Calculated properties

PBEsol+U gives the strontium copper fluoride SrCuF4 (No. 140) (remark: without LO-TO splitting) a highest optical phonon frequency at Γ of 488 1/cm.

r2SCAN+U predicts that NaFe3(SO4)2(OH)6 (C2) (remark: without LO-TO splitting) has a highest optical phonon frequency at Γ of 3580 1/cm.

r2SCAN gives monazite-type neodymium arsenate (remark: without LO-TO splitting) a highest optical phonon frequency at Γ of 878 1/cm.

r2SCAN+rVV10 gives RbCuCl3 (P63/mmc) (remark: has imaginary modes; without LO-TO splitting) a highest optical phonon frequency at Γ of 268 1/cm.

r2SCAN gives AgCuHgGeS4 (No. 82) (remark: without LO-TO splitting) a highest optical phonon frequency at Γ of 366 1/cm.

r2SCAN predicts that the barium silver zinc fluoride BaAg2ZnF8 (No. 2) (remark: without LO-TO splitting) has a highest optical phonon frequency at Γ of 477 1/cm.

r2SCAN+rVV10 gives Ba2N (dibarium nitride) (No. 166) (remark: without LO-TO splitting) a highest optical phonon frequency at Γ of 341 1/cm.

r2SCAN predicts that the strontium gallium ruthenium oxide Sr6Ga2RuO12 (No. 12) (remark: without LO-TO splitting) has a highest optical phonon frequency at Γ of 755 1/cm.

r2SCAN+rVV10 predicts that Sr3PN (Pm-3m) (remark: without LO-TO splitting) has a highest optical phonon frequency at Γ of 293 1/cm.

r2SCAN gives CdIn2GeN4 (No. 121) (remark: without LO-TO splitting) a highest optical phonon frequency at Γ of 707 1/cm.

r2SCAN+rVV10 gives Ba3B2S6 (C2/c) (remark: without LO-TO splitting) a highest optical phonon frequency at Γ of 862 1/cm.

r2SCAN gives the barium indium oxide BaIn2O4 (No. 14) (remark: without LO-TO splitting) a highest optical phonon frequency at Γ of 711 1/cm.